First-principles data

Compound  Symmetry  Case  Theory  Remark  Result
anosovite-type Ta3N5  -  N-site Br (BrN), Wyckoff position 8f, coordinated by 3 Ta at 2.01 Å on average, all Δμ = 0  rev-vdW-DF2 with HSE06 band edges  not converged with the cell's size; not checked against measurements  midgap formation energy 1.25 eV; lowest-formation-energy charge state at midgap 2 e
one Ag atom on a suspended 1H-MoS2 monolayer having a single upper-face S vacancy, with 4% biaxial tensile strain  -  -  r²SCAN+rVV10  not checked against measurements; from below, a trap on the path costs more to leave  penetration barrier from above, relative to the landing site 3.86 eV; penetration barrier from below, relative to the landing site 2.50 eV
a 5-layer stack of BN in Ab Ca Bc Cb Ba stacking  -  sites lettered from the bottom, anions in capitals  HSE06 on r²SCAN+rVV10 geometries  not checked against measurements  electrostatic potential offset of layer 2 relative to layer 1 (averaged over each layer's atoms, layers labelled from the bottom) -91.2 mV; electrostatic potential offset of layer 3 relative to layer 2 (averaged over each layer's atoms, layers labelled from the bottom) -114.7 mV; electrostatic potential offset of layer 4 relative to layer 3 (averaged over each layer's atoms, layers labelled from the bottom) -1.0 mV; electrostatic potential offset of layer 5 relative to layer 4 (averaged over each layer's atoms, layers labelled from the bottom) 89.4 mV
epitaxial Nb strained to the in-plane lattice of Al(100)  -  -  RPBE  the same calculation in r2SCAN+rVV10 missed its lab check on wetting  energy per atom to add ML 1, referenced to strain-free bulk metal (negative if wetting) 0.47 eV; incremental formation energy per atom of layer 2 vs. unstrained bulk metal 0.08 eV; incremental formation energy per atom of layer 3 vs. unstrained bulk metal 0.13 eV; first-monolayer wetting energy per unit area relative to the bulk metal (negative = wetting) 0.92 J/m²; average energy per atom to desorb the whole first monolayer as free atoms 5.91 eV; E_buried − E_overlayer per film atom, for the first monolayer under the top substrate layer -0.83 eV
gas-phase reaction WF6 + Si(NH2)3 → WF5 + SiF(NH2)3  -  second reactant: a molecular model of a K centre, which is a threefold Si with an unpaired electron; surface modeled: silicon nitride  ωB97X-D3(BJ)  the pair has a much lower bound form, so the molecule may stay on the site instead  entropy change of the reaction at 298 K and 1 bar 32.6 J/(mol K); ZPE correction to ΔH_rxn 1.7 kJ/mol
bare Ru(0001) versus methylated amorphous SiO2 (a model of SiOCH), with 2.8 Si-CH3 and 1.4 OH per nm²  -  initial uptake of (1-ethyl-1,4-cyclohexadiene)(ethylbenzene)ruthenium after the inhibitor (dimethylamino)trimethylsilane (100 Pa; a layer with a one-molecule gap in each cell wherever it stays, which leaves SiOCH with none), precursor at 10 Pa  transition-state theory on rev-vdW-DF2//r²SCAN+rVV10 (no better than guessing on published processes)  this method missed its lab check on sticking probabilities; first steps on ideal surfaces, not a film's selectivity; one patch of a glass that a learned potential made; the limits are for a further step that takes 1 s or no time; the slab may have a lower form; this approach missed its lab check on selectivity; uptake on Ru(0001) may be too high; uptake on SiOCH may be too low  log10 uptake-rate ratio, Ru(0001) over SiOCH, at 150 °C (lower bound) 10.9; log10 uptake-rate ratio, Ru(0001) over SiOCH, at 250 °C (lower bound) 6.5; log10 uptake-rate ratio, Ru(0001) over SiOCH, at 350 °C (lower bound) 3.5; upper limit of the log10 uptake-rate ratio Ru(0001)/SiOCH at 150 °C 15.8; upper limit of the log10 uptake-rate ratio Ru(0001)/SiOCH at 250 °C 16.6; upper limit of the log10 uptake-rate ratio Ru(0001)/SiOCH at 350 °C 16.3
CH3CH2CH2C* dissociation to CH3CH2CHC* + H* at the (10-11) surface of ruthenium  -  -  RPBE//rev-vdW-DF2  not checked against measurements  energy change of the surface reaction, each species adsorbed on its own 0.02 eV
hcp Ru(0001) / one sheet of 2H-MoS2 / hcp Ru(0001) junction  -  layers from the bottom up, 4:3:4 surface unit cells, at most 1% strain, close-packed rows turned 30° then 30° layer by layer, zigzag rows for the sheet  r²SCAN+rVV10  the same calculation in r2SCAN missed its lab check; an idealized interface  work of adhesion (between the 2H-MoS2 and the upper Ru) 1.88 J/m²
gas-phase dissociative ionization e⁻ + MoO2(Me-amd)2 → MoO2(Me-amd) + Me-amd⁺ (rearranged) + 2 e⁻  -  Me-amd: N,N'-dimethylacetamidinato  B2GP-PLYP-D3(BJ)//ωB97X-D3(BJ)  not checked against measurements  thermochemical reaction threshold ΔE(0 K) 11.33 eV
hydrogen-covered germanium (111) surface  -  reaction BCl3(g) + H* → BCl2* + HCl(g) (exchange with a surface group; the two bonds swap partners) at a surface Ge atom, periodic surface cell, 1.25 nm²  RPBE//r²SCAN+rVV10  not checked against measurements  energy of adsorption before reaction, with negative values for bound states 0.44 eV; ΔE_rxn from the separated reactants to the separated products 0.84 eV; energy change from separated reactants to products still adsorbed on the surface 0.91 eV; energy cost of desorbing the gaseous product from the surface -0.07 eV
SF6 on Si(111) terminated by one H atom per surface Si atom  -  0.87 intact molecules per nm²  r²SCAN+rVV10  -  sum of the net atomic Bader charges over the adsorbate -0.03 e; ΔE_vac on adsorption -0.03 eV
Os  P6_3/mmc, #194  freestanding nanowire (growth direction [2-1-10], diameter 1.23 nm), 23-atom repeat unit  PBEsol on rescaled r²SCAN geometries  this method missed its lab check on elements' work functions  work function 5.12 eV
the reaction CH3CH* + O* → CH3C* + OH* on Mo(321)  -  -  rev-vdW-DF2  not checked against measurements  energy change of the surface reaction, each species adsorbed on its own -0.01 eV
gas-phase dissociation AlCl3(SMe2)⁻ (in loosely held pieces) → AlCl3⁻ + Me2S  -  -  ωB97M-V//ωB97X-D3(BJ)  not checked against measurements  ΔE_diss(0 K) 1.11 eV
gas-phase ion-pair formation e⁻ + SnH2(py) → SnH2⁻ + pyridine⁺ + e⁻  -  py: pyridine  ωB97M-V//ωB97X-D3(BJ)  not checked against measurements  thermochemical reaction threshold ΔE(0 K) 8.89 eV
wurtzite ZnO  P6_3mc, #186  Zn vacancy, charge state -2  DFT-r2SCAN  a lower structure may have been missed; this charge state may not be the stable one  vacancy–O distance (3 nearest O atoms) 2.16 Å; d(vac–O) for the 4th nearest O atom 2.36 Å
clean (001) surface of C54-TiSi2  -  reaction [C2H3O2]* + Hf(NMe2)4 → NMe2* + [C2H3O2]Hf(NMe2)3* (Hf(NMe2)4 = tetrakis(dimethylamido)hafnium) at a full inhibitor layer of acetic acid (bound by AcOH → C2H3O2* + H*; 3.2 per nm²), simulation cell cross-section 1.57 nm²  optB88-vdW//r²SCAN+rVV10  not checked against measurements; from a constrained structure, not a true saddle; the slab has a lower form  TS energy relative to separated reactants -0.52 eV; E_TS − E_IS, with the adsorbed state as initial state (IS) 0.73 eV
reaction C6H6* → cyclo[CCHCHCHCHCH]* + H* on Mo/N-terminated β-Mo2N(001)  -  -  rev-vdW-DF2  this method missed its lab check  activation energy from the adsorbed reactant 1.15 eV; E_a,app (from the gas-phase reactant) -1.40 eV
NiSi  Pnma, #62  V_Si–He complex, He coordinated by 6 Ni and 4 Si  DFT-r2SCAN  -  He Bader charge -0.09 e; He Bader volume 5.5 Å3
SiO2/Si(001) interface (model 3)  -  Si dangling bond (backed by three Si, a model of the Pb1 centre) near the interface, 1.0 Å into the Si from interface 1, total charge 0, reaction: Si-H → bare Si + H in a nearby bond  RPBE  one path at one site in one model; the same calculation in HSE06 missed its lab check  E_a,fwd 2.36 eV; reverse barrier 0.49 eV; reaction energy 1.86 eV
AlMe3 adsorbed on bare β-Si3N4(10-10)  -  coverage 0.76 per nm², reacted: split into AlCH3 (on N) and 2 × CH3 (on Si), 2 Al-C bonds opened  rev-vdW-DF2//r²SCAN+rVV10  not checked against measurements; counts from the monomer, though the vapour can be largely dimers  reaction energy for chemisorption from the gas, with reaction at the surface (negative = exothermic) -7.85 eV
Al3Ti  I4/mmm, #139  tetragonal D0_22, Ti excess of 0.2 at.%  r²SCAN + transition-state theory with r²SCAN vibrations  this method missed its lab check on diffusion in compounds; uses lower magnetic states in which it wasn't relaxed  in-plane (basal) diffusion activation energy Q at 300 °C for net transport of entire formula units (not tracer diffusion) 3.19 eV; log10[D_f.u. (cm² s⁻¹)] for net mass transport, not tracer diffusion, at 100 °C, ⊥ c -45.7; log10[D_f.u. (cm² s⁻¹)] for net mass transport, not tracer diffusion, at 300 °C, ⊥ c -30.7; log10[D_f.u. (cm² s⁻¹)] for net mass transport, not tracer diffusion, at 400 °C, ⊥ c -26.5; D_0,⟂c(formula unit), net transport, not tracer 0.002 cm²/s; activation volume of the effective mass-transport diffusion coefficient of complete formula units, non-tracer, ⊥ c 1.01 atomic volumes
SiCl4* dissociation to SiCl3* + Cl* at the (211) surface of rhodium  -  -  harmonic transition-state theory on RPBE//rev-vdW-DF2  the saddle is mainly another motion than the bond's breaking; further bonds break past the saddle; the reactant is unbound in this method, so this means little  log10 of the forward rate coefficient in s⁻¹ at 200 °C 10.5; log10 of the forward rate coefficient in s⁻¹ at 300 °C 10.8; log10 of the forward rate coefficient in s⁻¹ at 400 °C 11.1
the gas-phase ligand exchange AlCl3 + SiH3N(CH3)2 → Al(N(CH3)2)Cl2 + SiH3Cl  -  -  collision-limit rate theory on ωB97M-V//ωB97X-D3(BJ)  not checked against measurements; no saddle was found, and the real rate may be far lower; the pair may be trapped as a complex  log10 of an upper limit on the reaction probability per collision at 100 °C in the high-pressure limit -2.1; log10 of an upper limit on the reaction probability per collision at 200 °C in the high-pressure limit -1.8; log10 of an upper limit on the reaction probability per collision at 300 °C in the high-pressure limit -1.6; log10 of an upper limit on the reaction probability per collision at 400 °C in the high-pressure limit -1.5